With ωB97X-D3(BJ), we obtain for the product complex of the gas-phase oxygen transfer IrCl(CO)2 + N2O → IrOCl(CO)2 + N2 (S = 0) a N-O distance (bond that the reaction breaks) of 3.70 Å, a N-O Mayer bond order (bond that the reaction breaks) of 0.00, a Ir-O distance (bond that the reaction forms) of 1.73 Å and a Ir-O Mayer bond order (bond that the reaction forms) of 1.85.